Crystal & Case & Theory & Remark & Cu 2p3/2 core-level binding energy (CLBE, Fermi-level reference, aligned to one measured peak) [eV] & ΔE$_B$(Cu 2p3/2) relative to the substrate line [eV] \\
\hline
clean (111) surface of copper & surface Cu atom (bonded to 9 Cu, and to N of the adsorbate; 0.2 Å above the adsorbate-free surface's top heavy atom) beside intact adsorbed (3-aminopropyl)triethoxysilane, coverage 0.67 × 10¹⁴ cm⁻² & RPBE ΔSCF on r2SCAN+rVV10 geometries & its lab check passed, but had no case like this & 932.53 & -0.28 \\